Simulation summary

formula	space group	case	method	remark	substitution energy [eV]
B1 Ge2 Hf6	P31m	W substitutional on Hf (W_Hf) (14-fold site), site fraction 1/18	PET-OMat-S (machine-learned potential)	-	0.46
PuCl3	P63/m	Ca substituting for Pu, 1 in 6	PBEsol	doubtful	0.03
As3 Ga7 P3 Sb1	R3m	Sn substitutional on Ga (Sn_Ga) (site 5 of 7), site fraction 1/21	LDA	doubtful: it includes the strain energy of another functional's geometry	1.41
Nb3 Si4 Ti3	Amm2	Hf substitutional on Ti (Hf_Ti) (6-fold site), site fraction 1/9	MACE-MPA-0 (machine-learned potential)	-	0.03
Co3 Cu2 Ru1 Ti6	P4mm	Ag substitutional on Ru (Ag_Ru), site fraction 1/4	vdW-DF2	doubtful: it includes the strain energy of another functional's geometry	2.28
Al1 Hf2 Ni2 Sb1	Fdd2	Sc substitutional on Hf (Sc_Hf), site fraction 1/8	r²SCAN	-	0.21
CuAl2-type Ta₂Ni	-	Pd substitutional on Ni (Pd_Ni), site fraction 1/8	PBEsol	-	0.45
Cd1 Hg1 S2	I4̄2d	Ga substitutional on Cd (Ga_Cd), site fraction 1/8	PET-OMat-S (machine-learned potential)	-	-0.13
In2 Pt3	P6₃/mmc	Na substitutional on In (Na_In) (site 2 of 3), site fraction 1/16	PBEsol	doubtful	1.73
Al1 Co2 Si2	P3̄m1	Fe substitutional on Co (Fe_Co), site fraction 1/18	HSE06	doubtful: it includes the strain energy of another functional's geometry	1.43
Co3 Mo1 Ru3 W1	P6̄m2	Fe substitutional on Ru (Fe_Ru), site fraction 1/9	r2SCAN+rVV10	-	0.63
Ir3 Ru3 W2	Pm	Pd substitutional on Ir (Pd_Ir) (site 3 of 3), site fraction 1/12	r²SCAN	-	0.81
MgAl2O4	I41/amd	W substituting for Mg, 1 in 4	r²SCAN	-	9.62
As2 Ga1 In3 P2	R3m	Ge substitutional on As (Ge_As) (site 3 of 4), site fraction 1/12	r2SCAN+SOC	doubtful: it includes the strain energy of another functional's geometry	1.46
hexagonal WO₃	P6₃/mcm	P substitutional on O (P_O) (next to 1 W), site fraction 1/18	AM05	doubtful: it includes the strain energy of another functional's geometry	5.74
Al1 La3 O1	Cmcm	Zr substitutional on La (Zr_La) (15-fold site), site fraction 1/18	r2SCAN+rVV10	-	0.40
β-As2Te3	R-3m	Bi substituting for As, 1 in 14	r2SCAN+D4	doubtful: it includes the strain energy of another functional's geometry	-0.53
Cu3Au-type Ni₃Sn	-	Zr substitutional on Sn (Zr_Sn), site fraction 1/8	PET-OMAD-S (machine-learned potential)	-	-0.86
alpha-MgAgSb	-	Cd substitutional on Ag (Cd_Ag) (9-fold site), site fraction 1/8	PBEsol	doubtful: a label or description may not fit the structure that was computed	0.65
MgPtSi	Pnma	Sb substituting for Si, 1 in 16	vdW-DF3-opt2	doubtful: it includes the strain energy of another functional's geometry	0.82
PtTa2S4Se2	-	Cl substituting for Se in a sheet, 1 in 10	PBEsol	-	-0.26
Nb3 Si2	P4/mbm	Ca substitutional on Nb (Ca_Nb) (6-fold site), site fraction 1/18	rMS-RPBEl	doubtful: it includes the strain energy of another functional's geometry	2.03
In2S3	R-3c	Fe substituting for In, 1 in 16	GAM	doubtful: it includes the strain energy of another functional's geometry	1.40
Ir1 Mo3	Pm3̄n	Li substitutional on Ir (Li_Ir), site fraction 1/8	r2SCAN+SOC	doubtful: it includes the strain energy of another functional's geometry	1.62